Relaxed structures from a DFT study of an As vacancy near the interface of Al2O3 on In-terminated InAs(001)

They can include metastable forms and reference structures, such as a clean host or a free molecule. Learned potentials proposed many of the starting structures, and made any amorphous part.

A periodic cell (Al62As39H2In48O104, charge -3), relaxed in r2SCAN:
255
Lattice="12.2171 0 0 0 12.2171 0 -0.1269 -0.2775 28.9809" pbc="T T T"
In 3.288 5.453 0.055
In 2.691 0.206 0.353
In 6.321 8.778 0.548
In 8.945 6.131 0.575
In 11.955 9.041 0.567
In 6.124 3.03 0.695
In 9.292 11.806 0.701
As 1.403 4.182 1.472
As 4.447 7.339 1.658
As 1.491 10.587 1.796
As 10.753 1.346 1.938
As 4.391 1.487 1.93
As 7.412 10.619 2.031
As 10.628 7.409 2.09
As 7.543 4.609 2.155
In 0.077 5.802 3.277
In 3.022 8.977 3.27
In 9.126 2.941 3.436
In 2.805 2.966 3.443
In 5.947 -0.025 3.546
In 5.888 6.059 3.538
In 9.05 9.033 3.467
In 0.071 12.058 3.496
As 1.541 7.411 4.827
As 10.713 4.433 4.886
As 4.437 10.523 4.923
As 10.663 10.524 4.892
As 7.689 1.339 4.989
As 4.429 4.422 4.976
As 7.488 7.56 4.993
As 1.339 1.487 5.084
In 6.096 2.901 6.424
In 9.085 5.928 6.36
In -0.029 8.963 6.362
In 2.933 5.932 6.549
In 6.05 9.133 6.54
In 2.9 12.075 6.457
In 9.629 0.108 6.644
In 11.581 2.652 6.696
As 4.524 1.362 7.941
As 1.294 4.314 7.873
As 10.612 7.454 7.916
As 7.697 10.693 7.892
As 7.738 4.297 7.975
As 4.541 7.493 7.987
As 1.267 10.645 7.979
In 9.706 2.653 9.24
In 11.49 0.056 9.252
In 2.875 2.861 9.407
In 6.1 5.841 9.448
In 9.042 9.002 9.413
In 2.98 9.144 9.393
In 6.152 -0.079 9.483
In 12.114 5.883 9.456
As 1.272 1.271 10.841
As 1.519 7.471 10.819
As 7.722 1.544 10.906
As 4.499 4.314 10.945
As 7.559 7.438 10.987
As 10.57 10.469 10.994
As 4.519 10.636 10.973
As 10.595 4.399 11.085
In 0.035 8.975 12.328
In 2.931 -0.019 12.433
In 2.971 5.921 12.358
In 5.998 9.001 12.443
In 9.058 12.082 12.425
In 12.144 2.802 12.509
In 6.064 2.863 12.534
In 9.098 5.973 12.58
As 4.382 7.485 13.904
As 10.839 7.478 13.9
As 1.43 10.574 13.923
As 7.472 10.63 13.926
As 1.457 4.407 13.972
As 10.653 1.21 14.149
As 4.467 1.363 14.145
As 7.459 4.502 14.163
In 9.225 9.15 15.121
In 8.772 2.559 15.34
In 3.218 3.252 15.489
In 0.006 5.917 15.519
In 2.934 9.143 15.47
In 5.753 5.984 15.598
H 8.255 7.713 15.687
In 12.016 11.662 15.657
In 5.874 11.864 15.676
O 7.192 1.312 16.002
O 4.708 10.077 16.15
O 11.003 9.902 16.256
O 4.033 4.98 16.495
O 10.923 5.117 16.808
O 6.363 7.533 16.927
O 1.394 6.679 17.002
O 1.168 0.075 17.214
O 3.747 7.681 17.204
Al 5.136 8.742 17.227
O 2.404 2.612 17.336
O 8.285 9.812 17.258
O 8.929 2.652 17.408
Al 3.039 6.055 17.531
Al 7.949 8.067 17.546
O 1.746 9.626 17.471
O 9.744 7.731 17.614
Al 7.257 1.344 17.762
O 11.473 1.826 17.824
O 8.157 5.337 17.821
Al 9.803 5.958 17.755
Al 10.752 9.189 17.836
O 6.006 0.072 17.947
Al 0.939 1.687 17.917
Al 1.361 8.063 18.118
O 8.662 0.455 18.447
Al 1.847 11.145 18.365
Al 8.665 10.945 18.519
Al 8.216 3.772 18.551
O 5.682 9.618 18.616
Al 9.98 1.756 18.701
O 6.726 2.781 18.731
O 10.426 10.652 18.799
O 12.009 8.449 18.896
O 3.409 11.487 18.928
Al 2.946 3.144 18.951
O 2.624 4.887 18.952
Al 5.087 11.236 18.986
O 7.557 7.72 19.295
O 5.527 5.125 19.433
O 2.371 7.383 19.384
O 10.015 5.891 19.501
O 1.606 2.138 19.595
O 9.209 3.049 19.855
Al 6.383 6.511 19.881
O 0.776 11.537 19.87
Al 5.805 3.54 20.044
O 8.033 10.231 19.958
O 4.236 2.645 20.083
Al 11.184 11.515 20.141
Al 6.568 9.161 20.184
O 10.605 0.938 20.307
Al 1.947 5.73 20.414
O 0.221 6.173 20.351
O 5.271 7.82 20.361
O 11.547 3.392 20.509
Al 11.125 5.036 20.543
Al 11.648 7.826 20.547
Al 3.562 7.919 20.561
O 5.544 10.799 20.767
Al 9.073 6.617 20.857
Al 0.852 2.814 21.036
O 9.9 8.164 20.964
O 7.464 6.08 21.242
O 2.989 9.436 21.238
Al 1.532 -0.041 21.398
Al 10.094 2.396 21.364
Al 8.929 9.74 21.428
O 3.115 6.505 21.513
O 10.606 10.545 21.518
O 3.289 0.103 21.616
Al 4.226 1.658 21.639
O 6.701 3.586 21.573
O 1.727 4.248 21.572
O 5.923 1.093 21.664
O 10.109 5.514 21.887
O 0.306 8.3 21.943
O 7.357 8.81 21.93
Al 4.086 10.673 21.928
O 0.827 1.417 22.102
Al 6.6 11.742 22.243
O 8.768 1.673 22.342
O 8.279 11.165 22.36
Al 1.662 9.354 22.495
O 0.848 10.954 22.452
Al 7.077 2.182 22.611
Al 7.087 5.146 22.713
O 3.818 2.72 22.924
O 10.968 2.986 22.95
O 5.286 5.165 23.007
Al 4.044 6.412 22.978
Al 11.424 10.78 23.089
O 4.833 7.926 23.166
O 5.364 10.94 23.175
Al 1.525 4.599 23.36
O 0.146 5.629 23.41
Al 6.544 8.163 23.383
Al 8.981 0.202 23.463
O 10.852 0.227 23.497
O 8.451 4.326 23.524
Al 10.459 4.958 23.595
O 3.015 10.414 23.595
Al 12.072 1.715 23.654
O 7.16 0.581 23.79
Al 0.029 7.448 23.8
O 1.799 8.242 23.817
Al 4.784 3.73 23.928
O 7.242 6.623 23.953
O 2.862 5.589 24.063
O 6.329 2.841 24.172
O 11.5 9.387 24.159
O 1.081 3.156 24.269
O 10.477 6.738 24.28
Al 4.266 11.316 24.455
O 4.469 0.698 25.039
O 6.576 9.087 24.961
O 8.942 11.35 24.972
Al 8.352 3.632 25.138
Al 2.654 9.19 25.064
O 0.617 0.922 25.233
Al 6.492 1.288 25.333
O 10.077 4.165 25.344
Al 7.492 10.475 25.537
O 4.503 4.496 25.557
Al 7.294 6.388 25.747
O 0.397 7.555 25.67
Al 3.461 5.971 25.756
O 3.543 7.783 25.779
O 4.215 10.164 25.787
O 8.184 2.011 25.895
Al 1.307 2.481 25.884
Al 11.976 9.288 25.895
Al 10.419 6.897 26.01
O 1.428 10.178 25.984
O 7.247 4.618 26.154
Al 5.189 8.452 26.163
O 6.439 11.738 26.208
O 11.379 10.94 26.418
Al 0.676 11.802 26.42
O 5.768 6.834 26.451
O 8.716 7.092 26.473
Al 4.097 1.384 26.629
Al 9.694 11.17 26.597
O 5.639 2.232 26.687
O 2.769 2.387 26.725
Al 5.665 4.015 26.787
Al 10.904 4.053 26.887
O 10.692 8.45 26.866
O 8.407 9.958 26.934
O 0.188 3.156 27.027
O 11.413 5.74 27.039
O 2.312 5.677 27.067
Al 5.12 10.976 27.133
Al 0.773 6.629 27.15
Al 8.711 1.803 27.63
O 4.052 -0.026 27.747
O 9.453 0.211 27.741
O 5.525 9.384 27.716
Al 9.099 8.57 27.76
O 10.067 2.896 27.929
O 0.971 0.377 27.986
H 9.152 5.068 28.074
O 5.014 4.263 28.4
O 0.942 7.654 28.496
O 7.49 1.696 28.82
In 11.968 2.074 28.856
O 8.009 7.733 28.915
O 10.041 9.749 28.928

A periodic cell (Al62As39H2In48O104, charge -3), relaxed in r2SCAN:
255
Lattice="12.2171 0 0 0 12.2171 0 -0.1269 -0.2775 28.9809" pbc="T T T"
In 3.311 5.431 0.035
In 2.703 0.157 0.348
In 8.97 6.085 0.583
In 6.339 8.754 0.552
In 11.981 8.949 0.594
In 6.18 3.005 0.691
In 9.34 11.756 0.691
As 1.431 4.16 1.468
As 4.484 7.29 1.657
As 1.491 10.542 1.795
As 10.778 1.316 1.928
As 4.465 1.426 1.881
As 7.462 10.575 2.029
As 10.662 7.307 2.131
As 7.609 4.548 2.19
In 3.03 8.925 3.244
In 2.92 2.953 3.351
In 0.07 5.68 3.376
In 9.19 2.874 3.486
In 5.942 6.019 3.538
In 9.091 8.97 3.465
In 0.06 12.02 3.494
In 5.977 12.133 3.533
As 1.532 7.386 4.812
As 1.556 1.381 4.933
As 4.487 10.441 4.883
As 10.654 10.491 4.905
As 7.669 1.319 5.011
As 4.454 4.403 4.967
As 7.559 7.481 5.009
As 10.791 4.237 5.066
In 9.149 5.869 6.428
In 0.027 8.976 6.392
In 6.067 2.872 6.462
In 2.984 5.97 6.512
In 6.039 9.021 6.507
In 2.953 11.952 6.455
In 9.337 12.084 6.649
In -0.028 2.576 6.718
As 4.462 1.368 7.947
As 10.597 7.499 7.922
As 7.654 4.336 8.008
As 1.421 4.448 7.969
As 4.531 7.485 8.011
As 7.521 10.594 7.969
As 1.24 10.69 7.987
In 11.12 0.824 8.724
In 2.916 9.158 9.329
In 6.012 -0.09 9.515
In 2.88 2.877 9.503
In 6.078 5.905 9.507
In 12.048 5.923 9.479
In 9.085 9.088 9.474
In 9.197 2.741 9.585
As 10.672 10.838 10.675
As 1.158 1.291 10.753
As 1.44 7.541 10.814
As 4.471 4.389 11.005
As 7.56 7.514 11.014
As 4.407 10.629 10.993
As 7.445 1.485 11.114
As 10.519 4.461 11.128
In 12.149 9.194 12.166
In 2.826 0.052 12.393
In 2.881 5.995 12.358
In 5.953 9.051 12.45
In 9.08 12.072 12.385
In 12.11 2.822 12.478
In 9.077 6.065 12.632
In 5.921 2.936 12.682
As 10.841 7.632 13.825
As 4.34 7.52 13.898
As 1.376 10.623 13.899
As 7.457 10.665 13.91
As 1.391 4.457 13.959
As 10.616 1.243 14.14
As 4.349 1.374 14.196
As 7.441 4.557 14.201
In 9.204 9.203 15.128
In 8.753 2.594 15.348
In 2.905 9.198 15.434
In 3.135 3.295 15.493
In -0.032 6.025 15.473
In 5.701 6.017 15.594
H 8.28 7.735 15.702
In 11.99 11.703 15.652
In 5.854 11.899 15.672
O 7.164 1.351 16.008
O 4.68 10.11 16.142
O 10.987 9.941 16.269
O 3.998 4.998 16.495
O 10.844 5.209 16.712
O 6.344 7.572 16.894
O 1.365 6.689 17.005
O 1.144 0.094 17.22
O 3.723 7.692 17.197
Al 5.103 8.764 17.211
O 8.239 9.86 17.237
O 2.379 2.631 17.35
O 8.928 2.678 17.417
Al 3.013 6.07 17.54
Al 7.925 8.114 17.528
O 1.741 9.647 17.458
O 9.722 7.779 17.643
Al 7.245 1.359 17.768
O 11.468 1.866 17.837
Al 9.776 6.002 17.756
Al 10.766 9.209 17.843
Al 0.929 1.701 17.936
O 8.139 5.362 17.88
O 6.002 0.082 17.953
Al 1.375 8.081 18.11
O 8.657 0.474 18.445
Al 1.838 11.163 18.358
Al 8.653 10.963 18.513
Al 8.218 3.784 18.571
O 5.641 9.622 18.614
Al 9.975 1.77 18.707
O 6.731 2.791 18.748
O 10.413 10.663 18.804
O 12.021 8.46 18.894
O 3.397 11.514 18.925
Al 2.945 3.147 18.959
O 2.62 4.888 18.961
Al 5.073 11.247 18.984
O 7.528 7.75 19.267
O 2.38 7.382 19.375
O 5.513 5.131 19.45
O 10.053 5.906 19.495
O 1.614 2.135 19.616
O 9.224 3.066 19.869
Al 6.398 6.513 19.861
O 8.025 10.237 19.948
O 0.77 11.542 19.869
O 4.24 2.642 20.083
Al 5.803 3.546 20.053
Al 11.181 11.518 20.145
Al 6.559 9.163 20.168
O 10.602 0.941 20.31
Al 1.959 5.726 20.428
O 0.239 6.168 20.352
O 5.28 7.814 20.376
O 11.569 3.384 20.53
Al 11.147 5.027 20.535
Al 11.651 7.818 20.533
Al 3.572 7.915 20.552
O 5.541 10.801 20.763
Al 9.104 6.598 20.87
O 9.901 8.158 20.959
Al 0.876 2.817 21.064
O 7.487 6.069 21.216
O 2.996 9.433 21.229
Al 1.535 -0.041 21.395
Al 10.108 2.396 21.374
Al 8.93 9.734 21.412
O 3.126 6.509 21.517
O 10.608 10.54 21.516
O 3.294 0.098 21.615
Al 4.237 1.646 21.633
O 6.714 3.576 21.575
O 1.753 4.25 21.596
O 5.935 1.083 21.663
O 10.136 5.497 21.887
O 0.302 8.299 21.928
O 7.361 8.809 21.92
Al 4.088 10.668 21.929
O 0.835 1.411 22.118
Al 6.606 11.727 22.233
O 8.783 1.668 22.349
O 8.287 11.159 22.346
O 0.851 10.948 22.446
Al 1.658 9.345 22.471
Al 7.088 2.167 22.611
Al 7.106 5.132 22.692
O 3.841 2.704 22.921
O 10.981 2.984 22.972
O 5.309 5.151 23.011
Al 4.066 6.402 22.976
Al 11.43 10.766 23.086
O 4.845 7.917 23.196
O 5.376 10.921 23.172
Al 1.571 4.609 23.393
O 0.18 5.623 23.426
Al 6.559 8.152 23.368
Al 8.989 0.186 23.456
O 10.86 0.214 23.504
O 8.469 4.319 23.521
Al 10.48 4.934 23.597
O 3.021 10.418 23.591
Al 12.084 1.707 23.669
O 7.173 0.56 23.788
Al 0.047 7.438 23.807
O 1.804 8.241 23.792
Al 4.807 3.709 23.928
O 7.264 6.611 23.921
O 2.919 5.594 24.092
O 6.357 2.822 24.179
O 11.505 9.376 24.16
O 1.117 3.151 24.28
O 10.492 6.717 24.281
Al 4.279 11.309 24.448
O 4.498 0.685 25.04
O 6.597 9.048 24.966
Al 2.634 9.192 25.05
O 8.948 11.314 24.959
Al 8.359 3.61 25.13
O 0.614 0.921 25.249
Al 6.513 1.256 25.335
O 10.083 4.151 25.352
Al 7.508 10.436 25.544
O 4.511 4.408 25.565
Al 7.261 6.354 25.706
O 0.438 7.564 25.668
Al 3.617 5.997 25.785
O 3.5 7.817 25.798
O 4.239 10.158 25.774
O 8.21 1.988 25.895
Al 1.341 2.472 25.891
Al 11.977 9.265 25.897
Al 10.389 6.857 26.007
O 1.43 10.182 25.979
Al 5.161 8.449 26.111
O 7.247 4.596 26.15
O 6.464 11.705 26.213
O 5.636 6.75 26.289
O 11.385 10.911 26.432
Al 0.675 11.79 26.425
O 8.673 7.065 26.453
Al 4.123 1.339 26.642
Al 9.703 11.156 26.576
O 5.672 2.174 26.713
O 2.783 2.323 26.76
Al 5.682 3.95 26.786
O 10.681 8.409 26.848
Al 10.936 4.038 26.881
O 8.429 9.942 26.95
O 0.231 3.164 27.033
O 11.442 5.728 27.012
O 2.394 5.676 27.058
Al 0.824 6.604 27.117
Al 5.147 10.933 27.132
Al 8.755 1.78 27.625
O 9.485 0.18 27.739
O 5.553 9.323 27.686
O 4.073 -0.08 27.75
Al 9.109 8.541 27.768
O 10.113 2.869 27.924
O 0.974 0.35 28
H 9.181 5.052 28.064
O 5.061 4.239 28.405
O 0.964 7.591 28.498
O 7.548 1.68 28.824
In 12.014 2.069 28.859
O 8.015 7.679 28.907
O 10.062 9.66 28.968

A periodic cell (Al62As39H2In48O104, charge -2, net moment 1 μB), relaxed in r2SCAN:
255
Lattice="12.2171 0 0 0 12.2171 0 -0.1269 -0.2775 28.9809" pbc="T T T"
In 3.282 5.441 0.051
In 2.697 0.202 0.362
In 6.32 8.763 0.531
In 8.949 6.126 0.581
In 11.957 9.035 0.567
In 6.125 3.016 0.693
In 9.283 11.806 0.687
As 1.394 4.16 1.471
As 4.445 7.33 1.648
As 1.469 10.601 1.819
As 10.746 1.339 1.938
As 4.391 1.484 1.963
As 7.407 10.618 2.016
As 10.631 7.4 2.103
As 7.559 4.58 2.166
In 3.021 8.98 3.242
In 0.08 5.78 3.27
In 9.044 9.043 3.444
In 9.136 2.909 3.455
In 2.771 2.955 3.46
In 5.887 6.038 3.511
In 0.039 12.071 3.523
In 5.98 -0.028 3.558
As 1.547 7.4 4.799
As 10.7 4.432 4.907
As 4.43 10.532 4.901
As 10.647 10.515 4.917
As 4.426 4.407 4.959
As 7.473 7.569 4.955
As 7.73 1.316 5.051
As 1.285 1.498 5.145
In 9.072 5.974 6.333
In -0.025 8.922 6.336
In 6.078 2.887 6.41
In 2.912 12.084 6.441
In 2.969 5.959 6.51
In 6.017 9.111 6.497
In 9.533 -0.065 6.757
In 11.68 2.845 6.818
As 4.523 1.359 7.941
As 1.383 4.403 7.938
As 7.655 4.387 7.918
As 10.613 7.452 7.916
As 1.346 10.56 7.924
As 7.618 10.609 7.945
As 4.544 7.496 7.984
In 9.6 2.86 9.107
In 11.609 12.11 9.095
In 2.896 2.846 9.431
In 9.042 8.968 9.443
In 3.015 9.126 9.416
In 6.139 -0.068 9.501
In 6.074 5.874 9.471
In 12.126 5.929 9.49
As 1.233 1.253 10.785
As 7.775 1.562 10.839
As 1.536 7.49 10.849
As 4.507 4.316 10.954
As 7.553 7.433 11.015
As 10.584 10.492 10.955
As 4.52 10.646 10.989
As 10.6 4.4 11.065
In 0.041 9.008 12.334
In 9.084 -0.11 12.399
In 2.906 -0.009 12.422
In 2.973 5.913 12.38
In 12.134 2.781 12.489
In 6.106 2.876 12.512
In 6.006 9.018 12.469
In 9.109 5.97 12.59
As 4.385 7.491 13.905
As 10.846 7.493 13.888
As 1.432 10.59 13.936
As 7.493 10.663 13.91
As 1.449 4.388 13.96
As 10.655 1.212 14.146
As 4.48 1.375 14.108
As 7.472 4.504 14.164
In 9.221 9.159 15.122
In 8.775 2.56 15.344
In 3.226 3.254 15.486
In 0.012 5.922 15.508
In 2.933 9.143 15.485
In 5.754 5.989 15.602
H 8.247 7.723 15.656
In 12.01 11.667 15.672
In 5.871 11.874 15.671
O 7.184 1.323 15.997
O 4.722 10.079 16.133
O 11.001 9.902 16.253
O 4.03 4.988 16.488
O 10.92 5.121 16.785
O 6.375 7.536 16.92
O 1.396 6.688 16.988
O 1.17 0.072 17.213
O 3.759 7.687 17.181
Al 5.148 8.748 17.219
O 2.408 2.607 17.326
O 8.291 9.811 17.257
O 8.928 2.653 17.406
Al 3.041 6.066 17.536
O 1.743 9.624 17.468
O 9.742 7.728 17.602
Al 7.95 8.068 17.558
Al 9.803 5.953 17.745
Al 7.251 1.346 17.761
O 11.469 1.814 17.81
O 8.157 5.333 17.805
Al 10.745 9.19 17.836
O 5.998 0.074 17.936
Al 0.937 1.687 17.91
Al 1.349 8.062 18.117
O 8.656 0.455 18.44
Al 1.844 11.142 18.369
Al 8.212 3.773 18.549
Al 8.664 10.947 18.52
O 5.69 9.621 18.61
Al 9.978 1.754 18.698
O 6.721 2.783 18.729
O 10.426 10.655 18.797
Al 2.946 3.141 18.946
O 2.623 4.884 18.944
O 12.003 8.449 18.897
O 3.409 11.479 18.924
Al 5.088 11.236 18.984
O 7.558 7.715 19.301
O 5.526 5.127 19.433
O 2.383 7.376 19.36
O 10.012 5.887 19.492
O 1.601 2.139 19.584
O 9.204 3.046 19.851
Al 6.378 6.513 19.892
O 0.775 11.533 19.871
Al 5.802 3.541 20.047
O 8.033 10.228 19.957
O 4.231 2.646 20.085
Al 11.183 11.514 20.143
Al 6.566 9.164 20.188
O 10.603 0.937 20.303
O 0.222 6.175 20.345
Al 1.946 5.722 20.41
O 5.267 7.825 20.358
O 11.543 3.392 20.5
Al 11.124 5.039 20.539
Al 11.646 7.828 20.552
Al 3.557 7.919 20.555
Al 9.07 6.618 20.85
O 5.542 10.798 20.765
Al 0.845 2.808 21.027
O 9.898 8.164 20.96
O 7.462 6.084 21.249
O 2.983 9.434 21.238
Al 1.53 -0.047 21.401
Al 10.09 2.397 21.361
Al 8.927 9.74 21.43
O 3.108 6.507 21.508
O 10.605 10.544 21.52
O 3.287 0.101 21.617
Al 4.222 1.659 21.643
O 6.698 3.589 21.576
O 1.723 4.241 21.565
O 5.92 1.095 21.666
O 10.109 5.519 21.883
O 0.306 8.296 21.95
O 7.354 8.812 21.934
Al 4.085 10.67 21.927
O 0.824 1.414 22.097
Al 6.597 11.745 22.246
O 8.765 1.676 22.342
O 8.276 11.168 22.358
Al 1.662 9.35 22.504
O 0.847 10.949 22.458
Al 7.073 2.184 22.611
Al 7.086 5.151 22.72
O 3.819 2.72 22.932
O 10.968 2.985 22.944
O 5.283 5.17 23.006
Al 4.038 6.415 22.975
Al 11.423 10.777 23.092
O 4.83 7.927 23.165
O 5.36 10.942 23.175
Al 1.515 4.59 23.352
O 0.142 5.624 23.407
Al 6.541 8.165 23.388
Al 8.979 0.205 23.459
O 10.851 0.226 23.499
O 8.455 4.334 23.527
Al 10.451 4.957 23.592
O 3.014 10.406 23.6
Al 12.07 1.712 23.65
O 7.157 0.585 23.792
Al 0.027 7.441 23.801
O 1.798 8.234 23.827
Al 4.785 3.737 23.93
O 7.236 6.626 23.967
O 2.852 5.58 24.054
O 6.332 2.849 24.177
O 11.501 9.384 24.166
O 1.075 3.15 24.268
O 10.478 6.736 24.287
Al 4.263 11.314 24.456
O 6.576 9.091 24.967
O 8.94 11.352 24.969
O 4.469 0.693 25.051
Al 8.347 3.633 25.138
Al 2.663 9.181 25.068
O 0.625 0.913 25.234
Al 6.491 1.291 25.336
O 10.076 4.158 25.346
Al 7.494 10.476 25.544
O 4.505 4.515 25.562
Al 3.426 5.96 25.746
O 0.393 7.542 25.68
Al 7.308 6.397 25.762
O 3.559 7.766 25.779
O 4.214 10.162 25.792
O 8.181 2.013 25.902
Al 1.307 2.475 25.881
Al 11.982 9.284 25.899
Al 10.434 6.899 26.017
O 1.434 10.166 25.995
O 7.25 4.623 26.161
Al 5.199 8.449 26.176
O 6.444 11.742 26.217
O 11.385 10.937 26.422
Al 0.684 11.794 26.421
O 5.813 6.858 26.509
O 8.733 7.098 26.486
Al 4.096 1.391 26.633
Al 9.701 11.18 26.584
O 5.637 2.242 26.692
O 2.767 2.395 26.729
Al 5.666 4.028 26.791
Al 10.902 4.045 26.886
O 10.711 8.447 26.89
O 8.422 9.963 26.939
O 0.182 3.141 27.026
O 2.298 5.665 27.072
O 11.408 5.732 27.056
Al 5.117 10.984 27.132
Al 0.763 6.622 27.166
Al 8.708 1.802 27.632
O 9.469 0.215 27.739
O 5.522 9.398 27.726
O 4.053 -0.017 27.759
Al 9.108 8.569 27.764
O 10.061 2.898 27.94
O 0.975 0.368 27.995
H 9.124 5.059 28.078
O 5.015 4.256 28.412
O 0.95 7.632 28.523
O 7.492 1.669 28.831
In 11.956 2.057 28.844
O 8.022 7.734 28.932
O 10.041 9.739 28.954
